Relaxed structures from a DFT study of interstitial O near the interface of SiO2 on Si0.5Ge0.5(001) strained to Si

They can include metastable forms and reference structures, such as a clean host or a free molecule. Learned potentials proposed many of the starting structures, and made any amorphous part.

A periodic cell (Ge44H6O70Si89, charge +1, net moment 1 μB), relaxed in r2SCAN:
209
Lattice="10.8886 0 0 0 10.8886 0 0.5626 0.159 30.5215" pbc="T T T"
O 8.479 2.469 0.094
O 2.804 8.119 0.136
Si 9.685 3.495 0.5
Si 4.4 4.173 0.617
Si 1.662 7.018 0.607
Si 3.864 9.3 0.602
Si 1.365 1.158 0.703
Si 7.303 1.486 0.697
Si 9.111 9.13 0.721
Si 7.402 7.465 0.766
O 9.062 4.922 0.92
Si 2.821 5.401 1.909
Ge 0.105 8.228 1.947
Ge 5.772 2.819 1.989
Ge 5.552 8.3 1.958
Si 2.82 10.842 2.027
Ge 0.167 2.584 2.135
Si 8.208 5.713 2.075
Si 8.273 10.825 2.13
Ge 4.239 1.419 3.314
Ge 4.2 6.793 3.325
Si 1.514 4.094 3.375
Si 7.021 4.186 3.449
Si 1.467 9.54 3.423
Ge 9.619 1.295 3.53
Ge 9.683 6.883 3.492
Si 6.854 9.588 3.495
Si 2.886 2.781 4.77
Si 8.329 2.799 4.845
Ge 0.158 5.423 4.841
Ge 5.563 5.456 4.833
Si 2.86 8.188 4.765
Si 8.28 8.257 4.848
Ge 5.52 0.058 4.877
Ge 0.133 10.83 4.918
Ge 1.551 1.394 6.206
Ge 6.968 1.429 6.239
Si 4.189 4.107 6.222
Ge 1.56 6.823 6.22
Ge 6.966 6.844 6.236
Si 4.149 9.541 6.213
Si 9.665 4.096 6.253
Si 9.606 9.54 6.294
Si 8.304 5.432 7.633
Ge 0.145 8.191 7.648
Ge 5.566 8.239 7.641
Si 2.838 10.877 7.637
Ge 0.165 2.763 7.66
Ge 5.585 2.803 7.659
Si 2.872 5.44 7.654
Si 8.287 10.913 7.67
Ge 4.183 1.385 9.011
Ge 9.65 6.793 9.037
Si 1.509 9.55 9.047
Ge 9.64 1.388 9.075
Si 1.549 4.098 9.052
Si 6.983 4.122 9.062
Ge 4.202 6.834 9.064
Si 6.945 9.575 9.052
Si 8.298 8.196 10.406
Si 2.891 2.767 10.459
Si 8.306 2.788 10.49
Ge 5.607 5.448 10.486
Ge 11.039 5.407 10.462
Si 2.853 8.232 10.467
Ge 5.553 10.919 10.458
Ge 11.027 10.869 10.488
Si 9.599 9.505 11.822
Ge 1.567 1.379 11.86
Ge 6.916 1.429 11.88
Si 4.227 4.095 11.872
Si 9.668 4.096 11.892
Ge 1.544 6.8 11.853
Ge 7.012 6.84 11.877
Si 4.173 9.597 11.861
Ge 10.961 8.137 13.22
Ge 5.591 8.271 13.215
Si 8.222 10.829 13.183
Ge 11.076 2.75 13.278
Si 2.917 5.435 13.27
Si 8.35 5.444 13.304
Si 2.872 10.913 13.338
Ge 5.567 2.819 13.389
Ge 9.608 1.27 14.506
Ge 4.279 6.87 14.633
Si 1.466 9.463 14.558
Si 1.6 4.096 14.663
Si 6.922 9.565 14.683
Ge 4.181 1.416 14.834
Si 7.029 4.172 14.754
Ge 9.652 6.802 14.775
Si 10.946 10.745 15.865
Si 8.386 2.68 15.976
Si 2.812 8.188 15.971
Ge 11.138 5.402 16.108
Ge 5.832 5.739 16.134
Si 8.28 8.264 16.092
Si 3.035 3.017 16.234
Ge 5.623 10.906 16.195
O 1.096 0.928 16.541
Si 10.091 3.623 17.262
Si 7.328 1.187 17.433
Si 4.251 4.623 17.371
Si 1.846 6.6 17.399
Si 3.983 9.615 17.371
Si 9.458 9.778 17.385
Si 0.819 2.012 17.719
O 2.312 2.669 17.718
Ge 6.968 7.207 17.784
O 3.085 5.656 17.912
O 8.425 10.95 17.919
H 3.063 10.568 18.052
O 5.038 3.994 18.645
H 9.661 4.011 18.616
O 6.83 2.035 18.73
O 1.137 7.238 18.712
O 10.018 8.981 18.703
Si 5.356 8.572 18.9
O 11.234 1.176 19.018
Si 6.348 3.429 19.399
O 7.569 4.505 19.423
O 9.628 6.429 19.453
Si 10.665 7.688 19.452
Si 8.047 6.052 19.662
O 5.944 9.878 19.722
O 4.801 7.533 20.046
Si 10.957 1.241 20.612
O 5.886 3.124 20.896
O 11.082 8.146 20.941
O 9.368 1.192 20.975
O 0.711 2.628 21.101
O 7.791 6.369 21.243
Si 5.664 10.43 21.229
O 0.738 10.791 21.25
O 4.672 0.81 21.301
O 3.293 3.001 21.495
Si 4.743 2.367 21.747
Si 4.606 7.68 21.658
O 7.072 10.917 21.824
O 1.615 4.992 21.869
Si 10.966 9.452 21.891
Si 1.806 3.37 22.024
O 3.076 7.29 21.995
Si 8.628 0.266 22.096
O 4.975 9.212 22.055
O 9.381 9.722 22.118
O 5.569 6.685 22.483
Si 7.069 6.122 22.683
Si 2.359 6.085 22.804
O 7.064 4.55 23.099
O 5.237 2.561 23.28
O 0.807 9.172 23.293
O 8.773 0.972 23.533
O 1.521 2.833 23.516
O 3.514 5.25 23.572
O 1.37 6.693 23.922
O 7.755 6.955 23.891
Si 6.272 3.522 24.083
H 2.036 3.178 24.255
Si 0.698 8.06 24.458
O 10.057 7.748 24.79
O 7.254 2.57 24.94
Si 8.121 1.202 24.984
O 5.44 4.438 25.13
Si 3.974 5.101 25.103
Si 8.618 7.222 25.233
O 7.199 10.803 25.394
O 2.872 4.065 25.706
O 4.004 6.54 25.826
O 1.41 8.616 25.78
O 9.353 1.402 26.01
O 8.767 5.831 26.068
O 5.442 8.798 26.124
O 7.972 8.376 26.18
Si 6.869 9.549 26.377
H 2.826 10.626 26.394
O 0.771 2.721 26.614
Si 4.554 7.65 26.87
Si 2.172 9.433 26.943
Si 2.071 3.587 27.02
Si 10.187 2.226 27.113
O 9.343 3.572 27.464
Si 8.976 5.155 27.523
O 3.294 8.409 27.552
O 1.702 4.95 27.806
O 3.075 2.666 27.891
O 5.271 4.165 27.913
O 6.84 10.168 27.885
O 5.448 6.847 27.969
O 1.115 9.899 28.085
O 10.422 1.178 28.337
O 5.34 1.467 28.276
O 10.177 5.939 28.309
O 7.601 5.32 28.35
Si 4.543 2.848 28.532
Si 6.018 5.459 28.572
Si 6.096 0.209 28.973
Si 0.671 5.398 28.964
Si 11.042 10.754 29.06
O 9.891 9.774 29.672
O 11.216 4.018 29.764
O 5.023 10.188 29.788
O 1.411 6.525 29.861
H 7.695 7.262 29.881
O 7.192 0.833 29.983
O 4.415 3.167 30.121
H 2.533 2.185 30.227
O 5.723 5.432 30.18
O 0.949 0.298 30.401

A periodic cell (Ge44H6O70Si89, charge -2), relaxed in r2SCAN:
209
Lattice="10.8886 0 0 0 10.8886 0 0.5626 0.159 30.5215" pbc="T T T"
O 2.962 8.167 0.179
O 8.421 2.596 0.288
Si 8.288 7.085 0.271
Si 1.79 7.075 0.566
Si 4.443 4.19 0.652
Si 4.068 9.276 0.708
Si 1.427 1.262 0.764
Si 7.284 1.525 0.78
Si 9.506 3.737 0.8
Si 9.217 9.184 0.777
Ge 5.818 8.03 1.803
Si 2.852 5.424 1.92
Ge 0.223 8.259 1.935
Si 8.359 5.449 1.959
Si 2.878 10.843 2.035
Ge 5.752 2.818 2.065
Ge 0.134 2.606 2.188
Si 8.239 10.799 2.158
Ge 4.256 6.849 3.298
Ge 4.248 1.397 3.375
Si 1.56 4.08 3.394
Ge 9.741 6.806 3.374
Si 6.83 9.457 3.44
Si 7.045 4.191 3.477
Si 1.529 9.549 3.456
Ge 9.603 1.273 3.558
Si 2.911 2.772 4.798
Ge 0.186 5.414 4.829
Ge 5.557 5.465 4.821
Si 2.899 8.175 4.771
Si 8.323 8.189 4.763
Si 8.329 2.782 4.864
Ge 0.143 10.814 4.92
Ge 5.569 10.874 4.855
Ge 1.56 1.381 6.218
Ge 6.974 1.392 6.243
Si 4.216 4.1 6.237
Ge 1.579 6.817 6.221
Ge 7.002 6.823 6.214
Si 4.175 9.523 6.226
Si 9.686 4.084 6.251
Si 9.616 9.48 6.26
Si 2.88 5.425 7.646
Si 8.315 5.411 7.622
Ge 0.153 8.172 7.639
Ge 5.603 8.217 7.627
Si 2.848 10.856 7.63
Si 8.302 10.865 7.639
Ge 0.178 2.751 7.658
Ge 5.599 2.777 7.653
Ge 4.189 1.366 9.014
Ge 9.656 6.774 9.035
Si 1.517 9.528 9.046
Ge 9.648 1.354 9.057
Si 1.56 4.084 9.058
Si 6.996 4.096 9.059
Ge 4.221 6.817 9.055
Si 6.962 9.551 9.055
Si 2.865 8.211 10.449
Si 8.307 8.174 10.401
Ge 5.558 10.894 10.446
Si 2.897 2.748 10.451
Si 8.317 2.755 10.469
Ge 5.612 5.421 10.472
Ge 11.04 5.385 10.454
Ge 11.031 10.844 10.476
Ge 1.547 6.782 11.845
Si 9.602 9.485 11.821
Ge 1.568 1.358 11.855
Ge 6.923 1.403 11.873
Si 4.23 4.077 11.869
Si 9.669 4.069 11.885
Ge 7.013 6.816 11.872
Si 4.175 9.576 11.857
Ge 10.961 8.115 13.211
Ge 5.589 8.247 13.201
Si 8.226 10.807 13.179
Ge 11.074 2.727 13.266
Si 2.912 5.413 13.256
Si 8.345 5.415 13.291
Si 2.867 10.888 13.325
Ge 5.57 2.797 13.373
Ge 9.61 1.249 14.511
Ge 4.269 6.851 14.624
Si 1.456 9.444 14.556
Si 1.593 4.075 14.656
Si 7.026 4.146 14.748
Si 6.918 9.539 14.673
Ge 4.178 1.398 14.82
Ge 9.644 6.777 14.768
Si 10.934 10.715 15.869
Si 8.378 2.655 15.977
Si 2.797 8.163 15.964
Ge 11.128 5.376 16.102
Ge 5.816 5.708 16.121
Si 8.261 8.231 16.088
Si 3.026 2.992 16.215
Ge 5.62 10.887 16.177
O 1.084 0.869 16.594
Si 10.088 3.593 17.263
Si 3.972 9.603 17.345
Si 7.317 1.158 17.426
Si 4.234 4.597 17.356
Si 1.83 6.575 17.396
Si 9.437 9.743 17.374
Si 0.819 1.989 17.735
O 2.31 2.646 17.712
Ge 6.932 7.18 17.781
O 3.07 5.629 17.913
O 8.414 10.922 17.926
H 3.061 10.552 18.047
O 5.011 3.962 18.641
H 9.664 3.981 18.621
O 6.808 1.997 18.733
O 1.115 7.2 18.721
O 10 8.953 18.703
Si 5.311 8.545 18.88
O 0.378 1.194 19.073
Si 6.321 3.395 19.391
O 7.545 4.469 19.415
Si 10.638 7.654 19.448
O 9.595 6.399 19.451
Si 8.01 6.023 19.65
O 5.913 9.834 19.725
O 4.69 7.529 20.017
Si 10.953 1.199 20.657
O 5.859 3.1 20.893
O 11.037 8.102 20.948
O 9.353 1.136 20.971
O 0.697 2.553 21.235
O 7.749 6.328 21.233
Si 5.636 10.384 21.23
O 4.664 0.779 21.311
O 0.716 10.728 21.27
O 3.28 2.949 21.554
Si 4.527 7.647 21.632
Si 4.744 2.333 21.773
O 7.05 10.853 21.82
O 1.598 4.928 21.935
Si 10.933 9.396 21.916
O 3.011 7.246 22.012
O 4.92 9.172 22.046
Si 8.6 0.231 22.104
Si 1.806 3.316 22.128
O 9.353 9.687 22.146
O 5.494 6.625 22.406
Si 7.002 6.122 22.671
Si 2.33 6.041 22.861
O 7.006 4.571 23.151
O 5.267 2.516 23.29
O 0.766 9.107 23.317
O 8.73 0.98 23.512
O 1.563 2.795 23.629
O 3.484 5.23 23.645
O 7.643 7.052 23.825
O 1.32 6.644 23.952
Si 6.242 3.512 24.134
H 1.944 3.226 24.404
Si 0.629 7.999 24.494
O 9.98 7.668 24.747
Si 8.136 1.211 24.997
O 7.267 2.581 24.959
O 5.35 4.359 25.178
Si 3.926 5.122 25.199
Si 8.513 7.21 25.194
O 7.211 10.818 25.404
O 4.087 6.608 25.8
O 1.322 8.551 25.816
O 2.755 4.252 25.879
O 8.524 5.762 25.915
O 9.415 1.385 25.957
O 7.955 8.389 26.164
O 5.444 8.863 26.196
H 2.787 10.56 26.255
Si 6.885 9.586 26.427
O 0.759 2.782 26.651
Si 4.566 7.686 26.916
Si 2.133 9.424 26.917
Si 10.175 2.262 27.099
Si 1.983 3.704 27.224
O 9.213 3.538 27.355
Si 8.942 5.144 27.378
O 3.269 8.429 27.538
O 10.253 5.924 27.835
O 3.08 2.715 27.925
O 5.29 4.195 27.92
O 6.906 10.23 27.913
O 5.451 6.868 28.001
O 1.092 9.982 28.013
O 1.542 4.893 28.144
O 10.389 1.241 28.338
O 5.34 1.476 28.258
O 7.631 5.351 28.314
Si 4.56 2.873 28.544
Si 6.054 5.476 28.596
Si 6.148 0.275 29.014
Si 11.107 10.864 29.057
Si 11.29 5.74 29.17
O 1.726 6.628 29.735
H 7.748 7.375 29.814
O 9.992 9.932 29.755
O 5.138 10.243 29.871
O 7.248 0.977 29.958
O 10.905 4.352 30.013
O 4.526 3.162 30.136
O 10.24 6.764 30.086
O 5.79 5.427 30.199
O 1.171 0.455 30.253
H 2.61 2.448 30.461

A periodic cell (Ge44H6O70Si89, charge -1, net moment 1 μB), relaxed in r2SCAN:
209
Lattice="10.8886 0 0 0 10.8886 0 0.5626 0.159 30.5215" pbc="T T T"
O 2.94 8.172 0.158
O 8.397 2.619 0.288
Si 8.274 7.114 0.255
Si 4.437 4.192 0.633
Si 1.763 7.08 0.553
Si 4.021 9.304 0.638
Si 1.414 1.27 0.737
Si 7.268 1.536 0.773
Si 9.477 3.758 0.792
Si 9.225 9.202 0.758
Si 2.832 5.415 1.893
Ge 5.681 8.134 1.942
Ge 0.211 8.258 1.932
Si 8.321 5.475 1.989
Si 2.872 10.861 2.044
Ge 5.738 2.824 2.057
Si 8.262 10.822 2.138
Ge 0.129 2.622 2.18
Ge 4.211 6.786 3.337
Ge 4.257 1.399 3.377
Si 1.562 4.077 3.394
Ge 9.747 6.803 3.381
Si 1.529 9.539 3.448
Si 7.035 4.174 3.485
Si 6.902 9.492 3.474
Ge 9.619 1.278 3.558
Si 2.911 2.765 4.804
Ge 0.188 5.404 4.832
Ge 5.564 5.445 4.847
Si 2.887 8.176 4.792
Si 8.349 8.174 4.793
Si 8.333 2.774 4.871
Ge 0.157 10.812 4.919
Ge 5.565 10.875 4.863
Ge 1.564 1.377 6.225
Ge 1.573 6.803 6.233
Ge 7.002 6.821 6.227
Si 4.182 9.514 6.235
Ge 6.982 1.382 6.252
Si 4.214 4.085 6.252
Si 9.688 4.078 6.257
Si 9.635 9.482 6.274
Si 8.32 5.405 7.63
Ge 5.604 8.211 7.641
Si 2.854 10.854 7.638
Si 8.31 10.86 7.65
Ge 0.179 2.744 7.665
Ge 5.601 2.763 7.663
Si 2.883 5.417 7.657
Ge 0.16 8.165 7.654
Ge 4.193 1.358 9.026
Ge 9.659 6.767 9.045
Ge 9.653 1.349 9.067
Si 1.561 4.076 9.066
Si 7 4.088 9.064
Ge 4.222 6.809 9.064
Si 1.526 9.523 9.054
Si 6.967 9.547 9.063
Si 8.31 8.167 10.409
Si 2.9 2.742 10.459
Si 8.32 2.75 10.477
Ge 5.617 5.414 10.476
Ge 11.044 5.378 10.462
Si 2.869 8.205 10.459
Ge 11.038 10.84 10.483
Ge 5.564 10.888 10.455
Si 9.608 9.479 11.826
Ge 1.572 1.353 11.863
Ge 6.927 1.4 11.881
Si 4.234 4.071 11.875
Si 9.674 4.062 11.892
Ge 1.551 6.776 11.851
Ge 7.017 6.809 11.879
Si 4.181 9.569 11.864
Ge 10.965 8.109 13.217
Ge 5.593 8.239 13.207
Si 8.23 10.802 13.183
Ge 11.077 2.721 13.273
Si 2.917 5.408 13.262
Si 8.351 5.41 13.297
Si 2.873 10.883 13.33
Ge 5.575 2.792 13.379
Ge 9.612 1.243 14.516
Ge 4.274 6.845 14.63
Si 1.461 9.438 14.559
Si 1.597 4.071 14.661
Si 6.924 9.532 14.676
Ge 4.183 1.393 14.824
Si 7.031 4.142 14.755
Ge 9.649 6.771 14.773
Si 10.941 10.712 15.872
Si 8.384 2.651 15.982
Si 2.802 8.159 15.968
Ge 11.133 5.372 16.107
Ge 5.821 5.705 16.126
Si 8.268 8.227 16.092
Si 3.032 2.989 16.218
Ge 5.627 10.883 16.177
O 1.091 0.874 16.582
Si 10.094 3.588 17.268
Si 3.977 9.604 17.344
Si 7.322 1.154 17.431
Si 4.239 4.593 17.36
Si 1.834 6.572 17.401
Si 9.445 9.74 17.38
Si 0.826 1.983 17.735
O 2.316 2.642 17.712
Ge 6.939 7.176 17.783
O 3.074 5.625 17.912
O 8.42 10.918 17.924
H 3.066 10.557 18.036
O 5.017 3.957 18.641
H 9.667 3.979 18.623
O 6.81 1.992 18.735
O 1.119 7.197 18.724
O 10.006 8.948 18.706
Si 5.316 8.544 18.878
O 0.384 1.178 19.066
Si 6.326 3.39 19.394
O 7.551 4.463 19.412
O 9.6 6.394 19.451
Si 10.642 7.649 19.454
Si 8.016 6.016 19.65
O 5.92 9.831 19.721
O 4.69 7.527 20.009
Si 10.956 1.191 20.65
O 5.861 3.099 20.896
O 9.355 1.128 20.959
O 11.037 8.098 20.953
O 0.696 2.55 21.222
O 7.75 6.323 21.231
Si 5.639 10.382 21.227
O 4.667 0.776 21.303
O 0.72 10.725 21.272
O 3.279 2.944 21.553
Si 4.525 7.647 21.624
Si 4.743 2.329 21.77
O 7.052 10.85 21.822
O 1.599 4.926 21.922
Si 10.935 9.395 21.919
O 3.008 7.247 22.004
O 4.921 9.17 22.04
Si 8.603 0.231 22.098
Si 1.803 3.313 22.116
O 9.356 9.688 22.154
O 5.489 6.622 22.398
Si 6.996 6.12 22.664
Si 2.329 6.038 22.848
O 6.999 4.571 23.153
O 5.265 2.509 23.289
O 0.767 9.104 23.321
O 8.735 0.995 23.501
O 1.55 2.799 23.62
O 3.485 5.23 23.635
O 7.633 7.051 23.82
O 1.324 6.637 23.947
Si 6.236 3.51 24.131
H 1.933 3.236 24.39
Si 0.627 7.987 24.487
O 9.98 7.647 24.74
Si 8.14 1.22 24.983
O 7.266 2.585 24.961
O 5.34 4.348 25.18
Si 3.927 5.13 25.186
Si 8.509 7.206 25.181
O 7.221 10.822 25.39
O 4.105 6.615 25.788
O 1.309 8.533 25.822
O 2.744 4.286 25.883
O 8.506 5.761 25.915
O 9.414 1.393 25.954
O 7.96 8.387 26.158
O 5.45 8.877 26.193
H 2.781 10.552 26.22
Si 6.897 9.59 26.406
O 0.755 2.798 26.651
Si 4.573 7.695 26.902
Si 2.134 9.42 26.895
Si 10.171 2.271 27.091
Si 1.983 3.715 27.216
O 9.205 3.542 27.367
Si 8.936 5.149 27.369
O 3.274 8.435 27.528
O 10.259 5.924 27.814
O 3.091 2.725 27.906
O 5.311 4.206 27.919
O 6.926 10.236 27.899
O 5.452 6.883 28.002
O 1.11 9.993 28.006
O 5.352 1.489 28.242
O 1.545 4.881 28.173
O 10.394 1.252 28.337
O 7.646 5.38 28.337
Si 4.569 2.885 28.523
Si 6.062 5.494 28.593
Si 6.16 0.283 28.98
Si 11.108 10.866 29.035
Si 11.277 5.741 29.147
O 1.683 6.658 29.724
O 9.993 9.926 29.732
O 5.136 10.24 29.828
H 7.676 7.425 29.868
O 7.239 0.967 29.963
O 10.88 4.375 30.019
O 4.525 3.164 30.122
O 10.192 6.766 30.062
O 5.786 5.443 30.2
O 1.153 0.44 30.263
H 2.607 2.434 30.416

A periodic cell (Ge44H6O70Si89), relaxed in r2SCAN:
209
Lattice="10.8886 0 0 0 10.8886 0 0.5626 0.159 30.5215" pbc="T T T"
O 8.389 2.723 0.243
Si 1.776 7.233 0.432
Si 4.554 4.175 0.531
Si 3.957 9.453 0.581
Si 7.324 1.566 0.745
Si 1.332 1.307 0.759
Si 7.531 7.373 0.752
Si 9.192 9.117 0.768
Si 9.452 3.821 0.879
Si 3.03 5.624 1.589
Ge 5.611 8.26 1.884
Si 2.825 0.043 2.028
Ge 5.741 2.799 2.045
Si 8.311 5.522 2.022
Ge 0.194 8.2 1.954
Si 8.248 10.802 2.115
Ge 10.844 2.509 2.243
O 1.861 4.718 2.264
Ge 4.236 6.805 3.288
Ge 4.223 1.426 3.381
Ge 9.739 6.79 3.438
Si 1.503 9.559 3.421
Si 7.021 4.164 3.484
Si 6.844 9.546 3.462
Ge 9.51 1.184 3.629
Si 1.299 3.885 3.559
Si 2.869 8.171 4.736
Si 2.874 2.747 4.848
Ge 5.542 5.438 4.824
Si 8.298 8.196 4.778
Si 8.281 2.756 4.895
Ge 0.096 5.373 4.942
Ge 0.134 10.782 4.937
Ge 5.516 10.895 4.872
Ge 1.556 6.809 6.218
Ge 6.966 6.823 6.217
Si 4.136 9.504 6.223
Ge 1.522 1.357 6.254
Ge 6.928 1.385 6.277
Si 4.179 4.099 6.254
Si 9.6 4.052 6.327
Si 9.595 9.472 6.284
Ge 5.567 8.213 7.631
Si 2.817 10.833 7.647
Ge 11.028 2.732 7.691
Ge 5.555 2.774 7.676
Si 2.854 5.429 7.659
Si 8.249 5.407 7.659
Ge 11.021 8.157 7.65
Si 8.277 10.862 7.656
Ge 4.153 1.353 9.026
Ge 9.632 6.758 9.044
Ge 9.616 1.34 9.086
Si 1.533 4.079 9.066
Si 6.947 4.09 9.091
Ge 4.195 6.813 9.068
Si 1.487 9.515 9.064
Si 6.935 9.544 9.06
Si 8.286 8.167 10.403
Si 2.868 2.741 10.46
Si 8.288 2.753 10.486
Ge 5.575 5.419 10.495
Ge 11.017 5.377 10.465
Si 2.841 8.205 10.463
Ge 11.008 10.837 10.494
Ge 5.536 10.89 10.452
Si 9.579 9.476 11.83
Ge 1.544 1.355 11.867
Ge 6.897 1.4 11.882
Si 4.2 4.068 11.884
Si 9.649 4.063 11.895
Ge 1.528 6.775 11.852
Ge 6.994 6.814 11.878
Si 4.156 9.571 11.864
Ge 10.948 8.113 13.214
Ge 5.575 8.247 13.206
Si 8.202 10.804 13.181
Ge 11.054 2.726 13.277
Si 2.893 5.412 13.266
Si 8.33 5.415 13.295
Si 2.854 10.888 13.33
Ge 5.55 2.792 13.381
Ge 9.587 1.245 14.509
Ge 4.26 6.849 14.627
Si 1.448 9.439 14.558
Si 1.577 4.077 14.662
Si 7.009 4.146 14.749
Si 6.901 9.54 14.681
Ge 4.163 1.393 14.83
Ge 9.634 6.779 14.765
Si 10.929 10.722 15.86
Si 8.363 2.658 15.973
Si 2.797 8.167 15.968
Ge 11.118 5.388 16.1
Ge 5.813 5.713 16.122
Si 8.265 8.243 16.08
Si 3.022 3 16.215
Ge 5.605 10.885 16.19
O 1.084 0.899 16.542
Si 10.073 3.607 17.248
Si 7.308 1.163 17.429
Si 4.232 4.602 17.359
Si 1.829 6.579 17.393
Si 3.968 9.594 17.37
Si 9.439 9.757 17.375
Si 0.806 2.006 17.695
O 2.3 2.655 17.705
Ge 6.949 7.183 17.768
O 3.066 5.632 17.911
O 8.408 10.928 17.92
H 3.051 10.541 18.065
O 5.014 3.967 18.639
H 9.659 3.981 18.612
O 6.807 2.002 18.737
O 1.121 7.215 18.713
O 9.998 8.962 18.701
Si 5.345 8.546 18.889
O 11.224 1.195 19.012
Si 6.327 3.406 19.387
O 7.553 4.477 19.407
Si 10.647 7.669 19.444
O 9.61 6.41 19.456
Si 8.025 6.028 19.638
O 5.949 9.841 19.723
O 4.781 7.514 20.044
Si 10.955 1.234 20.599
O 5.867 3.122 20.894
O 11.062 8.133 20.936
O 9.366 1.171 20.965
O 0.706 2.603 21.139
O 7.759 6.332 21.225
Si 5.676 10.397 21.226
O 0.749 10.778 21.208
O 4.693 0.785 21.296
O 3.287 2.955 21.544
Si 4.592 7.659 21.651
Si 4.751 2.338 21.753
O 7.087 10.865 21.83
O 1.619 4.967 21.876
Si 10.992 9.449 21.875
O 3.064 7.27 22.003
Si 8.637 0.259 22.102
Si 1.801 3.348 22.055
O 4.972 9.188 22.056
O 9.42 9.733 22.167
O 5.543 6.654 22.479
Si 7.049 6.107 22.669
Si 2.343 6.07 22.813
O 7.043 4.548 23.133
O 0.896 9.184 23.248
O 5.265 2.515 23.281
O 8.761 1.016 23.514
O 1.502 2.845 23.56
O 3.477 5.238 23.616
O 7.747 6.977 23.844
O 1.334 6.685 23.909
Si 6.255 3.503 24.103
H 1.954 3.25 24.307
Si 0.715 8.088 24.418
O 10.045 7.866 24.68
Si 8.152 1.227 24.986
O 7.254 2.576 24.973
O 5.379 4.382 25.141
Si 3.959 5.14 25.144
Si 8.655 7.245 25.155
O 7.278 10.801 25.408
O 2.794 4.254 25.85
O 4.106 6.609 25.788
O 1.416 8.601 25.761
O 8.912 5.827 25.913
O 9.407 1.447 25.98
O 7.999 8.337 26.168
O 5.495 8.866 26.185
H 2.844 10.618 26.319
Si 6.954 9.557 26.404
O 0.856 2.666 26.655
Si 4.601 7.696 26.883
Si 2.183 9.447 26.904
Si 10.238 2.236 27.111
Si 2.118 3.553 27.138
O 9.453 3.623 27.436
Si 9.097 5.208 27.398
O 3.308 8.431 27.524
O 3.233 2.603 27.817
O 5.365 4.209 27.842
O 6.999 10.173 27.912
O 5.464 6.877 27.997
O 1.116 9.948 28.015
O 5.548 1.514 28.148
O 10.294 6.029 28.14
O 1.699 4.706 28.179
O 7.7 5.428 28.161
O 10.395 1.197 28.351
Si 4.696 2.854 28.451
Si 6.136 5.487 28.5
Si 6.272 0.296 28.946
Si 0.651 5.555 29.067
Si 11.105 10.8 29.055
O 1.461 6.815 29.682
O 10.012 9.808 29.735
H 7.847 7.278 29.835
O 5.172 10.367 29.806
O 7.363 0.97 29.919
O 4.578 3.145 30.041
O 6 5.359 30.113
O 10.952 4.582 30.209
O 1.134 0.424 30.273
H 2.493 2.516 30.447
O 3.383 8.579 30.5
